Within mBEEF, ZrSe (Cmcm) is found to have a volume of 20 Å³ per atom.
Within WC, the (001) face of B1 YSe (d_slab = 14.2 Å) is found to have a work function of 2.7 eV.
The point defect Au(Pd) in L12 FePd3 (1/24 substitution) was studied in HSE (remark: doubtful), where its net spin moment of the cell equals 36.28 μB.
ordered GdNi4Si0.5Ge0.5 (Immm) was studied in r²SCAN, where its volume equals 14 Å³ per atom.
The (010) face of Cs2BaI4 (C2/m) (d_slab = 10.2 Å) was studied in SG4, where its ionization potential equals 5.5 eV.
Within GGA-PBEsol, Ca2AuGa (P4/mmm) is found to have a lowest optical phonon at the zone centre (negative if imaginary) of 73.50 cm⁻¹.
The (0001) face of Mg3BN3 (P6_3/m) (d_slab = 4.5 Å) was studied in sX-LDA, where its calculated smallest direct gap equals 2.721 eV.
Within GGA-PBEsol, the point defect Pb(Bi) in Sr5Bi3 (P6_3/mcm) (1/12 substitution) is found to have a density of states within about 0.4 eV of the Fermi level of 0.327 states/eV per atom.
Within rev-vdW-DF2, the (11-20) face of LaZnSi (P-6m2) (d_slab = 23.0 Å) (remark: doubtful: it includes the strain energy of another functional's geometry) is found to have a surface energy of 1.4 J/m².
Ta substituting for Y in YIr2 (P63/mmc) (25% Ta) was studied in WC, where its density of states within about 0.4 eV of the Fermi level equals 0.697 states/eV per atom.
A sheet of InSbSSe2 was studied in r²SCAN (remark: doubtful), where its ionization potential equals 5.5 eV.
The point defect Nb(Hf) (13-fold site) in Hf6CoZn2 (P-62m) (Nb doping level: 5.56%) was studied in r²SCAN, where its density of states within about 0.4 eV of the Fermi level equals 1.047 states/eV per atom.
Within MACE-MPA-0 (machine-learned potential), GaBi2 (I4/mmm) is found to have a volume of 28 Å³ per atom.
Within HSE, the point defect Pt(Ir) (5-fold site) in LaIr2SnGe (Cmme) (1/12 substitution) is found to have a substitution energy of -0.9 eV.
C substituting for B (site 4 of 4) in TiNb3B4 (Pmm2) (1 in 16) was studied in r²SCAN, where its density of states within about 0.4 eV of the Fermi level equals 0.239 states/eV per atom.
Within HSE, the (101) face of Hf2Cu2Ga (P4/mbm) (d_slab = 13.2 Å) (remark: doubtful: it includes the strain energy of another functional's geometry) is found to have a surface energy of 2.1 J/m².
Within HSE, the (100) face of ordered In0.6Ga0.4As (C2) (d_slab = 18.7 Å) is found to have an electron affinity of 3.4 eV.
WTiSiC3 (P3m1) was studied in GGA-PBEsol, where its calculated band gap equals 0.0 eV.
Within BEEF-vdW, the (10-10) face of ScIrSn (P-62m) (d_slab = 6.5 Å) (remark: doubtful: it includes the strain energy of another functional's geometry) is found to have a surface energy of 1.5 J/m².
Within HISS, the (110) face of ordered Hg0.5Zn0.5S0.5Se0.5 (P222_1) (d_slab = 12.2 Å) is found to have a calculated smallest direct gap of 2.280 eV.
Within r²SCAN, a (101) film of Ta4FeRh (approximately 8 Å thick, with Co on the outermost Fe sites) is found to have a density of states within about 0.2 eV of the Fermi level of 1.012 states/eV per atom.
The point defect Nb(W)⁰ in TiNbWN3 (P3m1) (24-atom supercell) was studied in GGA-PBEsol, where its density of states within about 0.4 eV of the Fermi level equals 0.313 states/eV per atom.
The point defect V(Rb)⁰ (6-fold site) in Rb4PbBr6 (R-3c) (44-atom supercell) was studied in HSE (remark: doubtful: the k-mesh, or the interpolation on it, may be too coarse), where its calculated widest gap near the Fermi level equals 4.473 eV.
The point defect V(Zn)⁰ in SrMg2Zn2 (I4/mmm) (pure-element reservoirs, 25-atom supercell) was studied in HSE (remark: doubtful: it includes the strain energy of another functional's geometry), where its defect formation energy equals 0.7 eV.